Simulation summary

adsorbate-free m-HfO2(-111), etch step *Hf + *OH + HCl(g) → *Hf-Cl + H2O(g) (HCl turning OH into H2O; once the site has reacted with 1 HCl), periodic surface cell, 1.31 nm² in area by transition-state theory on RPBE//r2SCAN+rVV10 (remark: not checked against measurements; a barrierless path may exist; the products lie above the transition state) -> log10 of the rate per empty site in s⁻¹ for gas-phase reactant at 1 Torr crossing the barrier at 600 °C 1.5